DFT results

Ti3C2Ge MAX phase, biaxially strained by -0.75% in the (0001) plane by MACE-MPA-0 (machine-learned potential) => strain energy 1.942 meV atom⁻¹, ⟨σ_∥⟩ (tension positive) -3.409 GPa
SnSi2Ge3 (space group #119), biaxially strained by +3% in the (001) plane by GGA-PBE (remark: doubtful) => strain energy 14.59 meV atom⁻¹
paraelectric CsH2PO4, shear strain of +1.12% between the [001] and [010] directions by GGA-PBEsol => strain energy 0.049 meV atom⁻¹, shear stress σ_s 0.114 GPa
TiReGe (space group #189), -1% uniaxial strain parallel to [11-20] by GGA-PBE => strain energy 1.238 meV atom⁻¹, σ (uniaxial, tension positive) -2.608 GPa
alpha-LiAlO2, -0.5% uniaxial strain parallel to [0001] by rigid-ion Morse (force field) => strain energy 0.157 meV atom⁻¹, σ (uniaxial, tension positive) -1.270 GPa
InAlO3 (space group R32), +1.5% uniaxial strain along [0001] by r²SCAN => strain energy 1.741 meV atom⁻¹, σ (uniaxial, tension positive) 3.886 GPa
Hf3Al3C5 (space group #194), biaxially strained by -1% in the (10-10) plane by SevenNet-l3i5 (machine-learned potential) => strain energy 3.014 meV atom⁻¹, ⟨σ_∥⟩ (tension positive) -4.095 GPa
HfSnO4 (space group #65), biaxially strained by +0.5% in the (001) plane by PET-OMat-S (machine-learned potential) => strain energy 0.600 meV atom⁻¹, ⟨σ_∥⟩ (tension positive) 1.524 GPa
ordered Ga0.25Al0.75As (space group #38), -1.5% uniaxial strain parallel to [100] by r²SCAN+D3(BJ)-ATM => strain energy 1.986 meV atom⁻¹, σ (uniaxial, tension positive) -1.881 GPa
ordered BeZn0.5Cd0.5O2 (space group #6), -1.5% [100] uniaxial strain, lateral dimensions fixed by MACE-MPA-0 (machine-learned potential) => strain energy 1.566 meV atom⁻¹, σ (uniaxial, tension positive) -3.358 GPa
HfZrGe2O8 (space group I-4), -2.25% biaxial strain in the (001) plane by GGA-PBE => strain energy 16.21 meV atom⁻¹, ⟨σ_∥⟩ (tension positive) -10.82 GPa
ordered NbAs0.25P0.75 (space group #8), biaxially strained by +1% in the (001) plane by MACE-MPA-0 (machine-learned potential) => strain energy 3.229 meV atom⁻¹, ⟨σ_∥⟩ (tension positive) 3.168 GPa
TaWS4, 2D slab, isotropic in-plane strain of +1.5% by PET-OMAD-S (machine-learned potential) => strain energy 6.281 meV atom⁻¹, mean normal membrane stress (tension positive) 2.179 N/m
Ti3Fe5 (space group #229), biaxially strained by -3% in the (001) plane, cell otherwise fixed by SevenNet-0 (machine-learned potential) => strain energy 35.28 meV atom⁻¹, ⟨σ_∥⟩ (tension positive) -15.91 GPa
CsSrBr3 (space group #62), biaxially strained by +1% in the (001) plane by SevenNet-0 (machine-learned potential) => strain energy 0.549 meV atom⁻¹, ⟨σ_∥⟩ (tension positive) 0.210 GPa
ordered Ga0.8Al0.2P0.8As0.2 (space group #44), biaxially strained by +0.8% in the (001) plane by GFN1-xTB (tight binding) => strain energy 0.873 meV atom⁻¹, ⟨σ_∥⟩ (tension positive) 0.774 GPa
ordered Ge0.3125Si0.6875 (space group #6), biaxially strained by +1% in the (001) plane by MACE-MPA-0 (machine-learned potential) => strain energy 2.377 meV atom⁻¹, ⟨σ_∥⟩ (tension positive) 1.768 GPa
Pb2ZrSnO6 (space group #107), biaxially strained by -0.5% in the (001) plane by MACE-MPA-0 (machine-learned potential) => strain energy 0.498 meV atom⁻¹, ⟨σ_∥⟩ (tension positive) -1.078 GPa
Fe2Co3Ni3 (space group #47), biaxially strained by +4.5% in the (001) plane by MEAM (force field) => strain energy 33.82 meV atom⁻¹, ⟨σ_∥⟩ (tension positive) 9.558 GPa
PrCuAl3 (space group #107), shear strain of +0.75% between the [110] and [001] directions by CHGNet 0.3.0 (machine-learned potential) => strain energy 0.056 meV atom⁻¹, shear stress σ_s 0.120 GPa
K2S3 (space group Cmc21), +3% biaxial strain in the (001) plane by GGA-PBEsol => strain energy 5.639 meV atom⁻¹, ⟨σ_∥⟩ (tension positive) 1.094 GPa
ordered In0.25Sc0.5Al0.25N (space group #115), biaxially strained by +1.5% in the (001) plane, cell otherwise fixed by LDA => strain energy 6.369 meV atom⁻¹, ⟨σ_∥⟩ (tension positive) 5.022 GPa
HfTaFe4 (space group #186), biaxially strained by -1.5% in the (0001) plane by GGA-PBE (remark: doubtful) => strain energy 5.375 meV atom⁻¹
hexagonal GeSb4Te7 (space group P-3m1), -1% biaxial strain in the (0001) plane by rev-vdW-DF2 => strain energy 1.322 meV atom⁻¹, ⟨σ_∥⟩ (tension positive) -0.736 GPa